| Formula | Space group | Case | Theory | Remark | Result |
|---|---|---|---|---|---|
| β-Si3N4(0001) surface terminated with 6.0 NH2 and 6.0 NH per nm² | - | band of the symmetric N-H stretch of NH2 bonded to Si (one mode per cell) at the reacting site after the step N-H* + HfBr4 → N-HfBr3* + HBr, 1.5 nm² supercell | r²SCAN+rVV10 | such values missed their lab check in r2SCAN+rVV10; the product may have lower forms | band position (harmonic approximation) 3498 cm^-1; anharmonic wavenumber estimated from a Morse potential 3341 cm^-1; vibrational wavenumber in the harmonic approximation with hydrogen exchanged for deuterium 2530 cm^-1 |
| A-type lanthanum oxide | - | vacancy–Al defect pair (VO–AlLa), charge +1, at a 6-fold site of O, C1 but nearly Cs symmetry, local vibrational mode: the 3rd highest of 4, mostly of atoms other than the defect's Al | HSE06 at r²SCAN's lattice | its lab check passed, but had no case like this | harmonic wavenumber ν̃ 660 cm^-1 |
| clean Ru(0001) | - | band of the C-C stretch of CH3 bonded to C (one mode per cell) at the reacting site before the step Et* + H* → C2H6 (earlier: C2H6 dissociates at a bond to H), 1.0 nm² supercell | r²SCAN+rVV10 | such values missed their lab check in r2SCAN+rVV10 | band position (harmonic approximation) 975 cm^-1 |
| monoclinic hafnium oxide | - | H–Ta defect pair (H_i–Ta_Hf), charge -1, C1 symmetry, local vibrational mode: the 2nd highest of 3 | PBEsol at r²SCAN's lattice | - | harmonic wavenumber ν̃ 1252 cm^-1 |
| Si(100)-(2×1) surface made up of H–Si–Si–NH2 dimers with all NH2 groups on one side of the row | - | band of the bend of SiH bonded to three Si (2 modes per cell) at the reacting site before the step N-H* + Hf(NEtMe)4 → N-Hf(NEtMe)3* + HNEtMe, 1.2 nm² supercell | rev-vdW-DF2 | - | intensity-weighted band centre (harmonic) 591 cm^-1 |
| diamond (carbon) | - | N–Ge defect pair (NC–GeC), charge -1, Cs symmetry, local vibrational mode: the only one | r2SCAN | - | harmonic wavenumber ν̃ 1455 cm^-1; harmonic LVM frequency (defect nitrogen as ¹⁵N instead of ¹⁴N) 1431 cm^-1 |
| α-cristobalite SiO2(101) with 4.9 single silanols per nm² | - | band of the bend of OH bonded to Si (the lower in wavenumber of 2 such; one mode per cell) at the reacting site after the step O-H* + SiMe3(NEt2) → O-SiMe2(NEt2)* + CH4, 1.6 nm² cell | r²SCAN+rVV10 | such values missed their lab check in r2SCAN+rVV10; the product may have lower forms | band position (harmonic approximation) 1038 cm^-1; vibrational wavenumber in the harmonic approximation with hydrogen exchanged for deuterium 792 cm^-1 |
| hexagonal gallium nitride | - | N–Al defect pair (N_i–Al_Ga), charge +1, Cs symmetry, local vibrational mode: the 3rd highest of 6 | PBEsol at r²SCAN's lattice | may lie within the host's longitudinal optical band | harmonic wavenumber ν̃ 735 cm^-1 |
| cubic yttrium oxide | Ia-3 | Si–F defect pair (SiY–FO), charge +2, C1 symmetry, local vibrational mode: the 2nd highest of 4 | RPBE at r²SCAN's lattice | its lab check passed, but had no case like this | harmonic wavenumber ν̃ 756 cm^-1 |
| (NH2 + H)/AlN(10-10) at full coverage (one NH2 atop each surface Al, one H atop each surface N) | - | band of the symmetric N-H stretch of weakly hydrogen-bonded NH2 bonded to Al (2 modes per cell) at the reacting site after the step N-H* + N-Hf(NH2)3* → (N)2Hf(NH2)2* + NH3 (earlier: HfCl4 binds at N-H and loses Cl as HCl, then NH3 replaces the grafted group's Cl with NH2, releasing HCl (three times)), 0.9 nm² supercell | r²SCAN+rVV10 | the product may have lower forms | intensity-weighted band centre (harmonic) 3488 cm^-1; vibrational wavenumber in the harmonic approximation with hydrogen exchanged for deuterium 2521 cm^-1 |
| zinc telluride (ZnTe) | F-43m | vacancy–N defect pair (VTe–NTe), charge +1, Cs symmetry, local vibrational mode: the 5th highest of 6 found about its light atoms, mostly of atoms other than the defect's N, in a phonon gap | r2SCAN | its lab check passed, but had no case like this; the structure may be metastable in r2SCAN; further local modes may be missing | harmonic wavenumber ν̃ 153 cm^-1; harmonic LVM frequency (defect nitrogen as ¹⁵N instead of ¹⁴N) 153 cm^-1 |
| 4H-SiC(0001), with one OH on each top Si atom | - | band of the O-H stretch of hydrogen-bonded OH bonded to Si (the highest in wavenumber of 3 such; one mode per cell) at the reacting site after the step O-H* + Hf(NMe2)4 → O-Hf(NMe2)3* + HNMe2, 1.0 nm² cell | rev-vdW-DF2 | an idealized termination; the product may have lower forms | band position (harmonic approximation) 3485 cm^-1 |
| mixed adlayer of H2S, SH and H on sphalerite-structure ZnS(110), formed by adsorbing one molecule per top-layer Zn and dissociating a third of the molecules | - | band of the rock of SH2 bonded to Zn (mixed with the wag of SH2 bonded to Zn; the lower in wavenumber of 2 such; 2 modes per cell) at the reacting site before the step S-H* + HfCl4 → S-HfCl3* + HCl, 1.2 nm² supercell | rev-vdW-DF2 | - | intensity-weighted band centre (harmonic) 590 cm^-1 |
| magnesium oxide (MgO) | Fm-3m | H–Ga defect pair (H_i–Ga_Mg), charge -2, C3v symmetry, local vibrational mode: the highest of 2 | r2SCAN | - | harmonic wavenumber ν̃ 1762 cm^-1; harmonic vibrational frequency (78-site supercell, single k-point) 1760 cm^-1; harmonic frequency with the defect's H replaced by D 1262 cm^-1 |
| zinc-blende gallium arsenide | - | Se–N defect pair (SeAs–NAs), charge +1, Cs symmetry, local vibrational mode: the highest of 3 | HSE06 at r²SCAN's lattice | - | harmonic vibrational frequency (64-site supercell, single k-point) 479 cm^-1 |
| bare p(2x2) Ge(100) slab with buckled Ge–Ge dimers | - | band of the symmetric C-H stretch of CH3 bonded to N (5 modes per cell) at the reacting site after the step Hf(NMe2)4 → Hf(NMe2)3* + NMe2*, 1.3 nm² supercell | r²SCAN+rVV10 | the product may have lower forms | intensity-weighted band centre (harmonic) 2951 cm^-1; anharmonic wavenumber estimated from a Morse potential 2820 cm^-1; vibrational wavenumber in the harmonic approximation with hydrogen exchanged for deuterium 2118 cm^-1 |
| clean Mo(110) | - | band of the antisymmetric Mo-C stretch of C bonded to three Mo and O (mixed with the skeletal bend at C bonded to three Mo and O; one mode per cell) at the reacting site after the step Ru(dmbd)(CO)3 → Ru(dmbd)(CO)2* + CO* (dmbd = 2,3-dimethylbutadiene), 1.1 nm² supercell | rev-vdW-DF2 | such values missed their lab check in r2SCAN+rVV10; the product may have lower forms | band position (harmonic approximation) 298 cm^-1 |
| zinc-blende GaP | F-43m | N on P's site next to interstitial H, charge 0, C3v symmetry, local vibrational mode: the highest of 4, mainly a stretch of N-H | RPBE at r²SCAN's lattice | - | harmonic vibrational frequency (64-site supercell, single k-point) 2829 cm^-1 |
| clean Ir(111) | - | band of the skeletal bend at Si bonded to three F and Ir (the lower in wavenumber of 2 such; 2 modes per cell) at the reacting site before the step F* + SiF3* → SiF4 (earlier: SiF4 dissociates at its bond to F), 1.0 nm² supercell | PBEsol | such values missed their lab check in r2SCAN+rVV10 | intensity-weighted band centre (harmonic) 299 cm^-1 |
| beta-gallium oxide | C2/m | vacancy–Be defect pair (VO–BeGa), charge +1, at a 4-fold site of Ga and a 3-fold site of O, Cs symmetry, local vibrational mode: the highest of 2 | r2SCAN | its lab check passed, but had no case like this | harmonic wavenumber ν̃ 933 cm^-1 |
| clean W(110) | - | band of the bend of CH bonded to two C and three W (mixed with the C-C stretch of CH bonded to two C and two W; bend of CH bonded to two C and W; the 2nd highest in wavenumber of 3 such; one mode per cell) at the reacting site after the step RuCp2 → Ru(C5H5)* + C5H5*, 1.1 nm² supercell | r²SCAN+rVV10 | such values missed their lab check in r2SCAN+rVV10; the product may have lower forms | band position (harmonic approximation) 925 cm^-1 |
| 2H-tungsten diselenide | - | vacancy–O defect pair (VW–OSe), 2H polytype, at the measured lattice, charge -1, Cs symmetry, local vibrational mode: the highest of 4 | RPBE | the ground state's spin is unsure | harmonic wavenumber ν̃ 581 cm^-1 |
| ZB indium phosphide | - | H–B defect pair (H_i–B_In), charge +1, C3v symmetry, local vibrational mode: the highest of 10, mainly a stretch of P-H | RPBE at r²SCAN's lattice | - | harmonic vibrational frequency (64-site supercell, single k-point) 2275 cm^-1 |
| monoclinic zirconia | P2_1/c | Si–Ge defect pair (SiZr–GeZr), charge -2, C1 symmetry, local vibrational mode: the 2nd highest of 3 | PBEsol at r²SCAN's lattice | its lab check passed, but had no case like this; the structure may be metastable in r2SCAN | harmonic wavenumber ν̃ 877 cm^-1 |